A surface Si atom (bonded to 2 O and 2 C; 1.8 Å below the surface's top heavy atom) of amorphous SiO2 with a surface Si-CH3 density of 4.1 nm⁻² was studied in r²SCAN ΔSCF on r²SCAN+rVV10 geometries (remark: its lab check passed, but had no case like this; one small patch, and a learned potential made the glass), where its Si 2p3/2 CEBE (vs. vacuum, calibrated to one measured line) equals 106.66 eV, its Si 2p3/2 CLS relative to the substrate component equals -1.43 eV, its Si 2p3/2 XPS shift due to initial-state effects, measured from the substrate's own peak equals -1.25 eV and its Si 2p3/2 XPS shift due to final-state effects, measured from the substrate's own peak equals -0.18 eV.

An O atom (bonded to 1 In, 1 Ga and 1 Zn; 3.27 Å from the defect) at interstitial H (charge +1; as a hydroxyl; nearest metals Ga at 2.4 Å, Zn at 2.7 Å, Zn at 2.9 Å, Zn at 2.9 Å and Ga at 3.1 Å) in low-density a-InGaZnO4 model with ρ = 5.24 g·cm⁻³ was studied in DFT (r2SCAN) (remark: such values missed their lab check; a learned potential made the glass), where its C_Q (e²qQ/h) of ¹⁷O equals 5.05 MHz and its asymmetry parameter η of the electric field gradient tensor equals 0.49.